DFT results

scalar-relativistic MP2 run on strontium–indium neutral-atom pair in isolation, lowest electronic state found, spin-unrestricted (remark: unlike r2SCAN's) finished: net number of unpaired spins (0.4 Å apart) = 1
HSE06 run on sinoite (Si2N2O), point defect Ge_Si, charge -1, spin 1/2, about C1 symmetry, nucleus: Si with 1 O at 1.64 Å and 3 N at 1.67 to 1.73 Å, 3.01 Å from the atom with the most spin (remark: this charge is never the stable one; the isotropic part lacks core polarization) finished: principal ²⁹Si hyperfine value (smallest in size) = 4.82 MHz, principal ²⁹Si hyperfine value (middle in size) = 7.77 MHz, principal ²⁹Si hyperfine value (largest in size) = 8.73 MHz
HSE06 on r²SCAN+rVV10 geometries run on a free-standing (100) film of 6 cation layers cut from polar orthorhombic (Pca21) HfO2, polar axis c, with 1 × (3 O replaced by 2 N) on each face per 25 Å² cell (remark: not checked against measurements; the k-mesh can miss a band edge) finished: electron affinity (from the bulk band edge, mean of both faces) = 2.45 eV
r²SCAN run on N-substituted o-Hf0.5Zr0.5O2 (Pca2₁, polar) with N on 3.12% of anion sites and compensating vacancies on 1.56% of O sites, stress-free, one quasi-random Hf16Zr16O61N2 cell, single domain, axis 1 the long one and 3 along the polarization as counted from fluorite (remark: not checked against measurements) finished: piezoelectric constant e33 = -1.02 C/m², piezoelectric constant e31 = -1.55 C/m², piezoelectric constant e32 = -1.44 C/m², piezoelectric constant e15 = -0.23 C/m², piezoelectric constant e24 = 0.65 C/m²
ωB97X-D3(BJ) run on gaseous HCOOMe, name: methyl formate finished: shortest C-H bond length = 1.088 Å, longest C-H bond length = 1.099 Å, shortest C-O bond length = 1.199 Å, longest C-O bond length = 1.436 Å
PBEsol run on Pd2 Si1 (space group P-62m), substitutional Pd on the Si sublattice paired with a single Si vacancy (remark: the same calculation in r2SCAN missed its lab check on diffusion in compounds; the crystal distorts easily, so it may depend on the cell) finished: effective formation energy (stoichiometric crystal at 300 °C) = 3.39 eV
rev-vdW-DF2 run on reaction SiClI2(a) → SiClI(a) + I(a) on δ-Ni2Si(100), Ni termination, b < a < c axis convention (remark: this method missed its lab check; a bond is so stretched that an adsorbate may be little more than its pieces; the path may not begin at the reactant's pose; no saddle was found on the path) finished: energy of the proposed path's top above the adsorbed reactant = 0.07 eV
LAK on r²SCAN geometries run on amorphous In-Ga-Zn oxide (In:Ga:Zn = 1:3:2), Zn atom (neighbours O at 1.86 and 1.89 Å; nearest metal Ga at 2.79 Å; 1.39 Å from the defect) at an O vacancy holding one H (charge 0; as H on metal; the missing O was bonded to 2 Ga and 1 Zn; nearest metals Zn at 1.4 Å, Ga at 1.9 Å, Ga at 2.3 Å, Zn at 3.1 Å and Zn at 3.7 Å) (remark: a learned potential made the glass; this form is never the stable one in HSE06) finished: net s spin on the atom (in its PAW sphere) = 0.041 electrons, net p spin on the atom (in its PAW sphere) = 0.057 electrons, net d spin on the atom (in its PAW sphere) = 0.019 electrons
r²SCAN run on amorphous oxide with a metal composition of In:Ga:Zn = 4:2:3, O atom (bonded to 3 In and 1 Zn at 1.91 to 2.25 Å), defect-free, quenched sample 1 (remark: such values missed their lab check; a learned potential made the glass) finished: quadrupole coupling C_Q of ¹⁷O = -2.53 MHz, field-gradient asymmetry η = 0.41
CCSD(T)//ωB97X-D3(BJ) run on the gas-phase dissociative ionization e⁻ + TaH2F3 → TaH2F2⁺ + F + 2 e⁻ (remark: not checked against measurements) finished: thermochemical threshold energy at 0 K = 13.83 eV
transition-state theory on PBE0-D3(BJ) with Lindemann falloff run on the gas-phase reaction Cu(dmap)2 → CuH(dmap) + CH3N(CH3)CH2C(CH3)O, dmap: 1-dimethylamino-2-propoxide (remark: the same calculation in ωB97M-V missed its lab check on main-group rates; the saddle lies below the separated products) finished: log10 of the rate constant in s⁻¹ (300 °C, in 100 Pa of N2) = 0.4
PBE0-D3(BJ)/SMD//B3LYP-D4 with no outer waters run on ligand exchange [Ti(OH)4(H2O)2] + C5H9NO2 → [Ti(C5H8NO2)(OH)3(H2O)] + 2 H2O in water, ligand, in any protonation state: L-prolinate (remark: not checked against measurements, and ωB97M-V/SMD's mean absolute error on binding constants is 8.1 log units) finished: log10 of the equilibrium constant at 25 °C = 7.3
HSE06 on r²SCAN geometries run on amorphous In-Ga-Zn oxide (In:Ga:Zn = 2:1:1), In atom (bonded to 5 O; 3.79 Å from the defect) at an O vacancy holding one H (charge +1; as H on metal; the missing O was bonded to 2 Ga and 1 Zn; nearest metals Ga at 1.8 Å, Zn at 1.9 Å, Ga at 2.6 Å, Ga at 2.7 Å and Ga at 3.7 Å) (remark: such values missed their lab check, which had only other elements; a learned potential made the glass) finished: quadrupole coupling C_Q of ¹¹⁵In = -382 MHz
r²SCAN+rVV10 run on one Ag atom on free-standing single-layer trigonal-prismatic (1H) MoS2 with one top-face S vacancy, at 6% biaxial tensile strain, where it lands from above (remark: this method missed its lab check) finished: height above the sheet's mid-plane = 1.85 Å
PBEsol on rescaled r²SCAN geometries run on Ir (space group Fm-3m), freestanding 4 nm thick membrane with (111) surface orientation, made, 18 atomic layers, 300 K, current along [10-1] (remark: not checked against measurements; a lower magnetic state may have been missed) finished: ballistic conductance per width = 91.7 G₀/nm, ballistic conductance per cross-sectional area = 1.78 ×10¹⁵ S/m², ratio to the bulk's ballistic conductance per area = 0.872, ratio to the bulk's conductivity (at the same constant relaxation time) = 0.739
PBE0-D3(BJ) run on gas-phase reaction NbF4 → NbF3 + F (remark: not checked against measurements; a ground state's spin is unsure) finished: reaction enthalpy at 298 K = 544.5 kJ/mol, reaction entropy at 298 K and 1 bar = 147 J/(mol K)
LDA run on monoclinic P21/c Hf0.5Zr0.5O2 with 12.5% cation-site La doping and 3.12% of O sites vacant for charge compensation, clamped to the polar phase's (001) plane at +2% biaxial strain, in its own lowest orientation, one quasi-random Hf14Zr14La4O62 cell (remark: not checked against measurements) finished: shortest edge of the pseudocubic cell = 5.158 Å, middle edge of the pseudocubic cell = 5.169 Å, longest edge of the pseudocubic cell = 5.332 Å
optB88-vdW//rev-vdW-DF2 run on surface reaction cyclo[CH2CH2CHCHCH](ads) → CpH(ads) + H(ads) on Mo3Si(110) with Si termination (remark: the same calculation in rev-vdW-DF2 missed its lab check) finished: activation barrier from the adsorbed reactant = 0.94 eV
PBEsol ΔSCF on r²SCAN+rVV10 geometries run on bare RuAl (110) substrate, surface Ru atom (bonded to 6 Al and 4 Ru, and to S of the adsorbate; 0.1 Å above the adsorbate-free surface's top heavy atom; one of 2 alike) beside intact adsorbed H2S, coverage 1.00 per nm² (remark: its lab check passed, but had no case like this; its calibration, in a metal, may not carry over; at best metastable, as a reacted form is lower) finished: core-level Ru 3d5/2 binding energy (from the Fermi level, calibrated to one measured line) = 278.84 eV
r²SCAN-D4//ωB97X-D3(BJ) run on gaseous MoCl(NCMe), name: (acetonitrile)chloromolybdenum (remark: a ground state's spin is unsure) finished: electronic energy of the quartet relative to the sextet = 0.04 eV
r²SCAN run on H interstitial in amorphous In-Ga-O (In:Ga = 1:2), 180-atom sample no. 5 (remark: a learned potential made the glass; the activation energy is too high, to judge by measurements) finished: long-range migration barrier from the deepest site (charge +1) = 1.37 eV
LAK + Boltzmann transport with a constant relaxation time run on Rh2Ga9 (space group Pc), r2SCAN structure, axes b < a < c (remark: the same calculation in r2SCAN missed its lab check on Hall coefficients for a constant mean free path) finished: ordinary weak-field Hall coefficient at 295 K (negative if electron-like) (averaged over directions) = -1.93 ×10⁻¹⁰ m³/C
HSE06 on r²SCAN geometries run on amorphous In-Ga-Zn oxide (In:Ga:Zn = 3:2:1), In atom (neighbours O at 2.10, 2.16, 2.17 and 2.21 Å; H at 1.81 Å; nearest metal In at 3.26 Å; 1.81 Å from the defect) at an O vacancy holding two H (charge 0; as two H on metals; the missing O was bonded to 2 In, 1 Ga and 1 Zn; nearest metals Zn at 1.9 Å, Ga at 2.1 Å, In at 2.5 Å, In at 3.1 Å and In at 3.6 Å) (remark: such values missed their lab check, which had only other elements; a learned potential made the glass) finished: quadrupole coupling C_Q of ¹¹⁵In = 382 MHz, field-gradient asymmetry η = 0.43
HSE06 run on near-interfacial nitrogen vacancy in the Si4O5N2/Si(001) system, 2.1 Å into the amorphous Si4O5N2 from interface 1, at a site bonded to 3 Si (remark: one site in one model; the defect moves or rebonds away from this site) finished: net spin moment (charge state +1) = 0.00 μB, shortest distance across the vacancy, Si-Si (charge state +1) = 2.94 Å
r²SCAN run on diamond cubic Si (space group Fd-3m), interstitial Ir, net spin 0 μB at charge +1 and 1 μB at charge 0 (remark: the spin is unsure; such barriers missed their lab check, and real ones can be far lower) finished: Marcus capture barrier (electron capture at charge +1) = 1.32 eV, classical capture barrier from the configuration-coordinate curves (hole capture at charge 0) = 0.00 eV, Marcus capture barrier (hole capture at charge 0) = 0.00 eV
r²SCAN run on Ni1 Si2 (space group Fm-3m), freestanding 0.31 nm thick membrane with (111) surface orientation, made, 3 atomic layers, both faces Si-terminated and cut 0.78 Å above the next Ni layer finished: density of states at the Fermi level = 0.518 states/(eV atom)
PBE0-D3(BJ)/SMD//B3LYP-D4 run on the aqueous cleavage of the Ge-Si bond of GeH2(SiH3)-SiH3 (a cluster model of SiGe) by HF with HCl, 3 further explicit waters, etchant at 1 mol/L, its parts already together, direct path with no adduct (remark: this method missed its lab check; ωB97M-V's barriers for Ge and SiGe are far above those from measured etch rates) finished: Gibbs energy barrier at 25 °C (largest rise from the reactants or any minimum reached first) = 170.7 kJ/mol, log10 of the Eyring rate per bond in s⁻¹ (25 °C, 1 mol/L of preassociated etchant) = -17.1
r²SCAN+rVV10 run on hydroxylated bixbyite In2O3(111), with 3.4 bridging OH per nm², reaction O-H* + Si2Cl6 → O-Si(SiCl3)Cl2* + HCl (first ligand exchange; SiCl3 = trichlorosilyl), 1.78 nm² cell (remark: not checked against measurements) finished: adsorption energy before reaction (negative if bound) = -1.60 eV, reaction energy (from the separated reactants to the separated products, at the best site found) = -1.22 eV
ωB97X-D3(BJ) run on ligand redistribution NbBr5(g) + Al(C2H5)3(g) → Nb(C2H5)Br4(g) + Al(C2H5)2Br(g) finished: transition-state entropy at 298 K and 1 bar (relative to the separated reactants, singlet path, step 2 of 2) = -210.3 J/(mol K), zero-point contribution to the transition-state enthalpy (relative to the separated reactants, singlet path, step 2 of 2) = 8.1 kJ/mol
LDA run on Sr5Ti4O13 member of the Ruddlesden-Popper homologous series, (001) film at +3% biaxial strain, space group Cmc21, the ideal Ruddlesden-Popper cell's axes a ≤ b (remark: not checked against measurements) finished: mean polar displacement of Ti along a = 0.114 Å, mean polar displacement of Ti along b = 0.114 Å, mean polar displacement of Ti along c = 0.000 Å
PBEsol on r²SCAN geometries run on SiGe (space group F-43m), recoiling Ge atom, bonded to 4 Si, 144-atom cell at 0 K, kicked along [1 0.08 0.09], 55° from pointing at a bonded neighbour, on a line that passes 1.4 Å from the Si atom 4.4 Å ahead, one trajectory after a recoil of 20.6 eV (remark: not checked against measurements) finished: energy stored in the relaxed damage = 5.36 eV
r²SCAN+rVV10 run on polar orthorhombic (Pca21) ZrO2 with La on 6.25% of the cation sites and Ta on 6.25% of the cation sites, (001) film at +2% biaxial strain, one quasi-random Zr28La2Ta2O64 cell finished: effective coordination number of La = 6.9, mean bond length of La = 2.398 Å, effective coordination number of Zr = 6.5, mean bond length of Zr = 2.154 Å, effective coordination number of Ta = 6.0, mean bond length of Ta = 2.033 Å